Formula; Case; Method; Remark; Depth of the bulk conduction band minimum below the mean vacuum level of the two faces [eV]
free-standing (110)-oriented film of polar orthorhombic HfO2 (Pmn21, 5 cation layers thick); indexed in a 3.4 × 5.1 × 3.8 Å basis, double-sided H2O adsorption, 4 per side per 47 Å² cell; one-shot HSE06 on r2SCAN+rVV10 orbitals and geometries; "not checked against measurements; sensitive to the arrangement of H; the k-mesh can miss a band edge"; 1.08